| Crystal | Theory | Remark | Result |
|---|---|---|---|
| a-(SnO$_2$)$_{0.889}$(In$_2$O$_3$)$_{0.111}$ | r2SCAN+rVV10 | a learned potential made the glass | density (d) 6.541 g/cm^3; Young's modulus (Y) 115 GPa; mean cation coordination number 5.86; bond length averaged over all bonds 2.085 Å; energy of formation -1.73 eV/atom |
| amorphous Ge23As15Te62 | r2SCAN+rVV10 | a learned potential made the glass | density (d) 5.318 g/cm^3; Young's modulus (Y) 20.0 GPa; mean number of nearest neighbours 2.63; bond length averaged over all bonds 2.650 Å; energy of formation 0.0713 eV/atom |
| amorphous 57.1TiO$_2$·24.3La$_2$O$_3$·18.6Al$_2$O$_3$ | r2SCAN+rVV10 | a learned potential made the glass | density (d) 4.727 g/cm^3; Young's modulus (Y) 103 GPa; mean cation coordination number 5.85; bond length averaged over all bonds 2.160 Å; energy of formation -3.49 eV/atom |
| a-(SnO$_2$)$_{0.87}$(In$_2$O$_3$)$_{0.13}$ | r2SCAN+rVV10 | a learned potential made the glass | density (d) 6.574 g/cm^3; Young's modulus (Y) 121 GPa; mean cation coordination number 5.87; bond length averaged over all bonds 2.092 Å; energy of formation -1.74 eV/atom |
| amorphous 43.8ZnO·30.3HfO$_2$·12.4In$_2$O$_3$·13.5ZrO$_2$ | r2SCAN+rVV10 | a learned potential made the glass | density (d) 7.167 g/cm^3; Young's modulus (Y) 116 GPa; mean cation coordination number 5.36; bond length averaged over all bonds 2.087 Å; energy of formation -2.59 eV/atom |
| a-Ga$_{23}$Sb$_7$Se$_{70}$ | r2SCAN+rVV10 | a learned potential made the glass | density (d) 4.694 g/cm^3; Young's modulus (Y) 22.0 GPa; bond length averaged over all bonds 2.462 Å; energy of formation -0.344 eV/atom |
| amorphous 58.1ZnO·16.3Al$_2$O$_3$·25.6MgO | r2SCAN+rVV10 | a learned potential made the glass | density (d) 4.265 g/cm^3; Young's modulus (Y) 112 GPa; mean cation coordination number 4.29; bond length averaged over all bonds 1.938 Å; energy of formation -2.36 eV/atom |
| amorphous La83Si12Al5 oxide | r2SCAN+rVV10 | a learned potential made the glass | density (d) 5.846 g/cm^3; Young's modulus (Y) 78.9 GPa; mean cation coordination number 6.26; bond length averaged over all bonds 2.390 Å; energy of formation -3.61 eV/atom |
| amorphous 59ZrO$_2$·34HfO$_2$·7BaO | r2SCAN+rVV10 | a learned potential made the glass | density (d) 6.733 g/cm^3; Young's modulus (Y) 127 GPa; mean cation coordination number 6.53; bond length averaged over all bonds 2.190 Å; energy of formation -3.66 eV/atom |
| amorphous In51Sn35Si14 oxide | r2SCAN+rVV10 | a learned potential made the glass | density (d) 6.171 g/cm^3; Young's modulus (Y) 106 GPa; mean cation coordination number 5.46; bond length averaged over all bonds 2.067 Å; energy of formation -1.94 eV/atom |
| amorphous 35.3Al$_2$O$_3$·56.1HfO$_2$·8.6La$_2$O$_3$ | r2SCAN+rVV10 | a learned potential made the glass | density (d) 6.431 g/cm^3; Young's modulus (Y) 144 GPa; mean cation coordination number 5.60; bond length averaged over all bonds 2.054 Å; energy of formation -3.52 eV/atom |
| amorphous 55.1HfO$_2$·23.9Al$_2$O$_3$·21Ta$_2$O$_5$ | r2SCAN+rVV10 | a learned potential made the glass | density (d) 7.398 g/cm^3; Young's modulus (Y) 130 GPa; mean cation coordination number 5.66; bond length averaged over all bonds 1.994 Å; energy of formation -3.34 eV/atom |